{"compound": "Mo1 Nb1 W6", "space_group": "P4/mmm", "system": "neutral W-site vacancy (VW) (site 2 of 3), 32-atom supercell, referenced to the pure elements", "method": "PET-OMAD-S (machine-learned potential)", "defect formation energy [eV]": 4.12}
{"compound": "Mg2 Pt3 Zr1", "space_group": "P-3m1", "system": "neutral Zr-on-Pt antisite defect (ZrPt) (next to 4 Mg and 4 Zr), 36-atom supercell, referenced to the pure elements", "method": "vdW-DF-C09", "remark": "doubtful: it includes the strain energy of another functional's geometry", "defect formation energy [eV]": 2.61}
{"compound": "Bi1 Sb1 Sn1 Te4", "system": "neutral Te-on-Sb antisite defect (TeSb) in a sheet, 28-atom supercell, referenced to the pure elements", "method": "PBEsol", "defect formation energy [eV]": 1.00}
{"compound": "Cd4SSe3", "space_group": "Pm", "system": "neutral Se vacancy (site 6 of 6), 32-atom cell, from the pure elements", "method": "TPSS", "remark": "doubtful: it includes the strain energy of another functional's geometry", "defect formation energy [eV]": 2.63}
{"compound": "S8 Ta2 V1 W1", "space_group": "Imm2", "system": "neutral S-site vacancy (v_S) (site 2 of 4), 24-atom supercell, referenced to the pure elements", "method": "r²SCAN+D3(BJ)", "defect formation energy [eV]": 3.36}
{"compound": "Ba1 Bi1 Br1 Ca1", "space_group": "R-3m", "system": "neutral Ca-on-Bi antisite defect (CaBi), 32-atom supercell, referenced to the pure elements", "method": "r2SCAN", "defect formation energy [eV]": 5.49}
{"compound": "Br2 Ge1 La2", "space_group": "P-3m1", "system": "neutral Br interstitial (Br_i), 35-atom supercell, referenced to the pure elements", "method": "rev-vdW-DF2", "remark": "doubtful: it includes the strain energy of another functional's geometry", "defect formation energy [eV]": -0.89}
{"compound": "O1 Sc3 Zn1", "space_group": "Pm-3m", "system": "neutral Sc-on-Zn antisite defect (ScZn), 40-atom supercell, referenced to the pure elements", "method": "optPBE-vdW", "defect formation energy [eV]": 2.23}
{"compound": "FeAlF6", "space_group": "P-31c", "system": "neutral Al-on-Fe antisite, 48-atom cell, from the pure elements", "method": "LDA", "remark": "doubtful: it includes the strain energy of another functional's geometry", "defect formation energy [eV]": -5.48}
{"compound": "Ba2 Ir1 Rh3 Sn4", "space_group": "P-4m2", "system": "neutral Ir interstitial (Ir_i), 30-atom supercell, referenced to the pure elements", "method": "r2SCAN", "defect formation energy [eV]": 1.71}
{"compound": "ScTi2Al4", "space_group": "I4/mmm", "system": "neutral Sc interstitial, 28-atom cell, from the pure elements", "method": "HSE06", "remark": "doubtful: it includes the strain energy of another functional's geometry", "defect formation energy [eV]": 2.45}
{"compound": "Ba1 Ga6 Ni4", "space_group": "P-6m2", "system": "neutral Ni-site vacancy (VNi) (8-fold site), 33-atom supercell, referenced to the pure elements", "method": "r2SCAN", "defect formation energy [eV]": 0.99}
{"compound": "Al4 Fe1 Mn3", "space_group": "P4/mmm", "system": "neutral Mn-site vacancy (VMn) (next to 8 Al and 6 Mn), 32-atom supercell, referenced to the pure elements", "method": "PET-OMat-S (machine-learned potential)", "remark": "doubtful: it relaxed to a cell whose proportions differ from the given one's by over 8%", "defect formation energy [eV]": 1.31}
{"compound": "Au4 Ba1 Sr1", "space_group": "P6/mmm", "system": "neutral Au-site vacancy (VAu), 24-atom supercell, referenced to the pure elements", "method": "HSE06", "remark": "doubtful: it includes the strain energy of another functional's geometry", "defect formation energy [eV]": 0.94}
{"compound": "Br1 Cl2 Rb1", "space_group": "R-3m", "system": "neutral Br-on-Cl antisite defect (BrCl), 48-atom supercell, referenced to the pure elements", "method": "WC", "defect formation energy [eV]": 0.20}
{"compound": "Bi1 Cu2 Sc2", "space_group": "P4/mbm", "system": "neutral Bi-site vacancy (VBi), 30-atom supercell, referenced to the pure elements", "method": "PBEsol", "defect formation energy [eV]": 2.68}
{"compound": "gold oxychloride", "space_group": "R-3", "system": "neutral O-site vacancy (VO), 36-atom supercell, referenced to the pure elements", "method": "GAM", "remark": "doubtful: it includes the strain energy of another functional's geometry", "defect formation energy [eV]": 0.84}
{"compound": "Cr3 V2", "space_group": "I4/mmm", "system": "neutral Cr-site vacancy (v_Cr) (14-fold site), 25-atom cell, V-rich growth conditions", "method": "AM05", "remark": "doubtful: it includes the strain energy of another functional's geometry", "defect formation energy [eV]": 3.50}
{"compound": "Cu2 P3 Y2", "space_group": "P-1", "system": "neutral P-on-Cu antisite defect (PCu) (site 2 of 2), 28-atom supercell, referenced to the pure elements", "method": "HSE06", "remark": "doubtful: it includes the strain energy of another functional's geometry", "defect formation energy [eV]": 2.78}
{"compound": "Hf1 Pd1 Pt1 Sc1", "space_group": "F-43m", "system": "neutral Hf-site vacancy (VHf), 32-atom supercell, referenced to the pure elements", "method": "HSE06", "remark": "doubtful: it includes the strain energy of another functional's geometry", "defect formation energy [eV]": 0.64}
{"compound": "MgPtAl5", "space_group": "P4/mmm", "system": "neutral Mg-on-Pt antisite, 28-atom cell, from the pure elements", "method": "HSE06", "remark": "doubtful: it includes the strain energy of another functional's geometry", "defect formation energy [eV]": 4.91}
{"compound": "Ca3LaAu4", "space_group": "Im-3m", "system": "neutral La-on-Au antisite, 32-atom cell, from the pure elements", "method": "r²SCAN+SOC", "remark": "doubtful: it includes the strain energy of another functional's geometry", "defect formation energy [eV]": 2.50}
{"compound": "Al1 In1 N6 Sc4", "space_group": "P2/m", "system": "neutral N-site vacancy (VN) (site 2 of 4), 24-atom supercell, referenced to the pure elements", "method": "r2SCAN", "defect formation energy [eV]": 3.12}
{"compound": "Nb7 P8 Ta1", "space_group": "Amm2", "system": "neutral Nb-site vacancy (VNb) (site 4 of 5), 32-atom supercell, referenced to the pure elements", "method": "HSE06", "remark": "doubtful: it includes the strain energy of another functional's geometry", "defect formation energy [eV]": 5.18}